Computed values

At the rev-vdW-DF2 level, an ordered monolayer of the phosphonic acid C12H27O3P (R-PO(OH)2 → RPO3H* + H*, R = dodecyl, H* on a surface anion) on bare rutile SnO2(110) (2.33 molecules per nm², 1 per cell) (remark: this kind of calculation missed its lab check; sensitive to the slab's thickness; such tilts were far too large; protons moved, so the layer isn't quite the equation's product) shows a polar angle of the tail axis measured from the substrate normal of 65 °.

According to rev-vdW-DF2, an ordered monolayer of the phosphonic acid C6H6F9O3P (R-PO(OH)2 → RPO3H* + ½ H2, R = 1H,1H,2H,2H-perfluorohexyl) on (111) face of bare silver (2.32 molecules per nm², 1 per cell) (remark: this kind of calculation missed its lab check; such tilts were far too large) has a polar angle of the tail axis measured from the substrate normal of 64 °.